Calculations on the reaction MoO2Cl2 → MoO2Cl* + Cl* at a full inhibitor layer of butylphosphonic acid (bound by BuPO3H2 → PC4H10O3* + ½ H2; 5.6 per nm²) on TiN(100) (clean surface) (1.78 nm² cell, gas at 10 Pa) with transition-state theory on r2SCAN+rVV10 (remark: not checked against measurements; from a constrained structure, not a true saddle; its electronic state is in doubt; the final products' energy is unknown; with estimated vibrations) yield a log10 of the site-normalised net rate (s⁻¹) at 250 °C, parallel reactions not considered of -57.4, a log10 of the site-normalised net rate (s⁻¹) at 400 °C, parallel reactions not considered of -45.1 and a log10 of the site-normalised net rate (s⁻¹) at 550 °C, parallel reactions not considered of -37.2.

Calculations on the reaction O-[C6H15Si]* + HfCp(NMe2)3 → O-Hf(C5H5)(NMe2)2* + [C6H15Si]NMe2 (HfCp(NMe2)3 = (cyclopentadienyl)tris(dimethylamido)hafnium) at a full inhibitor layer of butyl(dimethylamino)dimethylsilane (bound by SiMe2(nBu)(NMe2) + H* → SiC6H15* + C2H7N; 2.1 per nm²), less one molecule per cell, on a-SiO$_2$ slab with 4.1 surface OH per nm² (1.45 nm² cell, gas at 10 Pa) with transition-state theory on rev-vdW-DF2//r2SCAN+rVV10 (remark: not checked against measurements; from a constrained structure, not a true saddle; one patch of a glass that a learned potential made; the separated products may be too high; the slab has a lower form; with estimated vibrations) yield a log10 of the site-normalised net rate (s⁻¹) at 150 °C, parallel reactions not considered of -16.2, a log10 of the site-normalised net rate (s⁻¹) at 250 °C, parallel reactions not considered of -13.8 and a log10 of the site-normalised net rate (s⁻¹) at 350 °C, parallel reactions not considered of -12.1.

With transition-state theory on r2SCAN+rVV10, we obtain for the reaction [CH3O3S]* + Mo(CO)6 → [CH3O3S]Mo(CO)5* + CO at a full inhibitor layer of methanesulfonic acid (bound by MeSO3H → CH3SO3* + ½ H2; 5.9 per nm²) on bare Mo(110) (1.54 nm² cell, gas at 10 Pa) (remark: not checked against measurements; with estimated vibrations) a log10 of the site-normalised net rate (s⁻¹) at 150 °C, parallel reactions not considered of -13.7, a log10 of the site-normalised net rate (s⁻¹) at 250 °C, parallel reactions not considered of -11.8 and a log10 of the site-normalised net rate (s⁻¹) at 350 °C, parallel reactions not considered of -10.5.

With transition-state theory on rev-vdW-DF2//r2SCAN+rVV10, we obtain for the reaction [C2H2N3]* + HfCp(NMe2)3 → NMe2* + [C2H2N3]Hf(C5H5)(NMe2)2 (HfCp(NMe2)3 = (cyclopentadienyl)tris(dimethylamido)hafnium) at a full inhibitor layer of 1,2,4-triazole (bound by triazole + NH2* → C2H2N3* + NH3; 3.4 per nm²), less one molecule per cell, on a-Si$_3$N$_4$ with 4.3 NH$_2$/nm² and 4.3 NH/nm² (1.16 nm² cell, gas at 10 Pa) (remark: not checked against measurements; a lower path may exist; its edge-sharing tetrahedra may be unusually reactive; one patch of a glass that a learned potential made; the slab has a lower form; with estimated vibrations) a log10 of the site-normalised net rate (s⁻¹) at 150 °C, parallel reactions not considered of -22.2, a log10 of the site-normalised net rate (s⁻¹) at 250 °C, parallel reactions not considered of -19.0 and a log10 of the site-normalised net rate (s⁻¹) at 350 °C, parallel reactions not considered of -16.9.

With transition-state theory on HSE06-D3(BJ)//r2SCAN+rVV10, we obtain for the reaction O-H* + MoCl5 → O-MoCl4* + HCl at a full inhibitor layer of hexafluoroacetylacetone (enol) (bound by Hhfac + OH* → C5HO2F6* + H2O; 2.7 per nm²), less one molecule per cell, on amorphous Al2O3 with 7.2 OH per nm² (1.11 nm² cell, gas at 10 Pa) (remark: not checked against measurements; one patch of a glass that a learned potential made; the slab has a lower form; with estimated vibrations) a log10 of the site-normalised net rate (s⁻¹) at 250 °C, parallel reactions not considered of -0.2, a log10 of the site-normalised net rate (s⁻¹) at 400 °C, parallel reactions not considered of -0.6 and a log10 of the site-normalised net rate (s⁻¹) at 550 °C, parallel reactions not considered of -0.8.

Calculations on the reaction [C2H3O2]* + Mo(C6H6)2 → [C2H3O2]Mo(C6H6)* + C6H6 at a full inhibitor layer of acetic acid (bound by AcOH → C2H3O2* + ½ H2; 7.4 per nm²), less one molecule per cell, on bare W(110) (1.48 nm² cell, gas at 10 Pa) with transition-state theory on optB88-vdW//r2SCAN+rVV10 (remark: not checked against measurements; a lower path may exist; a structure isn't fully relaxed; from a constrained structure, not a true saddle; the top may be a constrained point on the way into the layer; the true top may be higher; with estimated vibrations) yield a log10 of the site-normalised net rate (s⁻¹) at 150 °C, parallel reactions not considered of -29.7, a log10 of the site-normalised net rate (s⁻¹) at 250 °C, parallel reactions not considered of -24.2 and a log10 of the site-normalised net rate (s⁻¹) at 350 °C, parallel reactions not considered of -20.3.

With transition-state theory on optB88-vdW//r2SCAN+rVV10, we obtain for the reaction HfCl4 → HfCl3* + Cl* at a full inhibitor layer of butylphosphonic acid (bound by BuPO3H2 → PC4H10O3* + ½ H2; 5.7 per nm²) on Ru (0001), bare (1.57 nm² cell, gas at 10 Pa) (remark: not checked against measurements; a higher saddle may lie on the way; an inhibitor lifts off the surface, over an unknown barrier; from a constrained structure, not a true saddle; includes a rearrangement of the surface; the inhibitors move aside, over an unknown barrier; the reference layer relaxed to a lower form; with estimated vibrations) a log10 of the site-normalised net rate (s⁻¹) at 150 °C, parallel reactions not considered of -21.6, a log10 of the site-normalised net rate (s⁻¹) at 250 °C, parallel reactions not considered of -17.6 and a log10 of the site-normalised net rate (s⁻¹) at 350 °C, parallel reactions not considered of -14.8.

With transition-state theory on rev-vdW-DF2//r2SCAN+rVV10, we obtain for the reaction [C6H6N]* + TaCl5 → Cl* + [C6H6N]TaCl4 at a full inhibitor layer of aniline (bound by aniline → C6H6N* + ½ H2; 5.4 per nm²) on Cu (111), bare (1.48 nm² cell, gas at 10 Pa) (remark: not checked against measurements; a lower path may exist; an inhibitor lifts off the surface, over an unknown barrier; from a constrained structure, not a true saddle; the final products' energy is unknown; the top may be a constrained point on the way into the layer; with estimated vibrations) a log10 of the site-normalised net rate (s⁻¹) at 250 °C, parallel reactions not considered of -59.4, a log10 of the site-normalised net rate (s⁻¹) at 400 °C, parallel reactions not considered of -46.2 and a log10 of the site-normalised net rate (s⁻¹) at 550 °C, parallel reactions not considered of -37.8.

With transition-state theory on HSE06-D3(BJ)//r2SCAN+rVV10, we obtain for the reaction F* + SiMe3(NMe2) → NMe2* + SiMe3F (SiMe3(NMe2) = (dimethylamino)trimethylsilane) on amorphous HfO2 with 6.7 F per nm² (1.19 nm² cell, gas at 10 Pa) (remark: r2SCAN+rVV10 missed its lab check on sticking probabilities; one patch of a glass that a learned potential made; the slab has a lower form) a log10 of the site-normalised net rate (s⁻¹) at 150 °C, parallel reactions not considered of -8.0, a log10 of the site-normalised net rate (s⁻¹) at 250 °C, parallel reactions not considered of -4.5, a log10 of the site-normalised net rate (s⁻¹) at 350 °C, parallel reactions not considered of -4.0 and a log10 of the site-normalised net rate (s⁻¹) at 450 °C, parallel reactions not considered of -3.8.

Calculations on the reaction Hf(NMe2)4 → HfC8H24N4(H2)* (in which the surface's O-H bond parts, with what it took from the surface in brackets; Hf(NMe2)4 = tetrakis(dimethylamido)hafnium) at a full inhibitor layer of trimethoxy(propyl)silane (bound by Si(nPr)(OMe)3 + H* → SiC5H13O2* + CH4O; 2.0 per nm²), less one molecule per cell, on amorphous WO3 with 4.1 OH per nm² (a model of tungsten's native oxide) (1.46 nm² cell, gas at 10 Pa) with transition-state theory on rev-vdW-DF2//r2SCAN+rVV10 (remark: not checked against measurements; from a constrained structure, not a true saddle; one patch of a glass that a learned potential made; the final products' energy is unknown; with estimated vibrations) yield a log10 of the site-normalised net rate (s⁻¹) at 150 °C, parallel reactions not considered of -43.4, a log10 of the site-normalised net rate (s⁻¹) at 250 °C, parallel reactions not considered of -36.2 and a log10 of the site-normalised net rate (s⁻¹) at 350 °C, parallel reactions not considered of -31.3.

With transition-state theory on HSE06-D3(BJ)//r2SCAN+rVV10, we obtain for the reaction O-H* + MoF6 → O-MoF5* + HF on amorphous Ta2O5 with 4.7 OH per nm² (1.27 nm² cell, gas at 10 Pa) (remark: r2SCAN+rVV10 missed its lab check on sticking probabilities; a lower path may exist; a proton moves first, over the path's highest saddle; includes a surface proton's move; one patch of a glass that a learned potential made; other bonds change too; the slab has a lower form) a log10 of the site-normalised net rate (s⁻¹) at 150 °C, parallel reactions not considered of 4.2, a log10 of the site-normalised net rate (s⁻¹) at 250 °C, parallel reactions not considered of 4.2, a log10 of the site-normalised net rate (s⁻¹) at 350 °C, parallel reactions not considered of 4.1 and a log10 of the site-normalised net rate (s⁻¹) at 450 °C, parallel reactions not considered of 3.8.

Calculations on the reaction [C6H6N]* + HfCl4 → Cl* + [C6H6N]HfCl3 at a full inhibitor layer of aniline (bound by aniline + OH* → C6H6N* + H2O; 2.7 per nm²), less one molecule per cell, on Mo native oxide, modeled as a-MoO$_3$ with 4.1 OH/nm² (1.46 nm² cell, gas at 10 Pa) with transition-state theory on HSE06-D3(BJ)//r2SCAN+rVV10 (remark: not checked against measurements; a structure isn't fully relaxed; no saddle was found; one patch of a glass that a learned potential made; the products lie above the transition state; with estimated vibrations) yield a log10 of the site-normalised net rate (s⁻¹) at 150 °C, parallel reactions not considered of -8.2, a log10 of the site-normalised net rate (s⁻¹) at 250 °C, parallel reactions not considered of -5.2 and a log10 of the site-normalised net rate (s⁻¹) at 350 °C, parallel reactions not considered of -3.5.

With transition-state theory on optB88-vdW//r2SCAN+rVV10, we obtain for the reaction RuO3(OH)* + H2 → RuHO3* + H2O on hydroxylated monoclinic ZrO2(-111), with 4.5 bridging OH per nm², carrying the product of O-H* + RuO4 → O-RuO3(OH)* (1.33 nm² cell, gas at 10 Pa) (remark: not checked against measurements; with estimated vibrations) a log10 of the site-normalised net rate (s⁻¹) at 150 °C, parallel reactions not considered of -9.6, a log10 of the site-normalised net rate (s⁻¹) at 250 °C, parallel reactions not considered of -7.3, a log10 of the site-normalised net rate (s⁻¹) at 350 °C, parallel reactions not considered of -5.6 and a log10 of the site-normalised net rate (s⁻¹) at 450 °C, parallel reactions not considered of -4.5.

With transition-state theory on rev-vdW-DF2//r2SCAN+rVV10, we obtain for the reaction C6H11O* + H2O → C6H12O + OH* at a full inhibitor layer of 3-hexyne (bound by hexyne + H* → C6H11*; 2.8 per nm²) on Cu$_2$O(100) surface bearing 5.6 bridging OH groups per nm², representing the native oxide of copper (1.43 nm² cell, gas at 10 Pa) (remark: r2SCAN+rVV10 missed its lab check on layers' densities and losses; the adsorbed and transition states count from slightly different forms of the surface; the reference surface relaxed to a lower form) a log10 of the site-normalised net rate (s⁻¹) at 150 °C, parallel reactions not considered of -4.9, a log10 of the site-normalised net rate (s⁻¹) at 250 °C, parallel reactions not considered of -3.9, a log10 of the site-normalised net rate (s⁻¹) at 350 °C, parallel reactions not considered of -3.1 and a log10 of the site-normalised net rate (s⁻¹) at 450 °C, parallel reactions not considered of -2.6.